{"compound": "CpCo(CO)2 adsorbed on bare Pd(111)", "system": "adsorbed without dissociation, 0.95/nm²", "method": "rev-vdW-DF2", "shortest bond from adsorbate C to surface Pd [Å]": 2.00}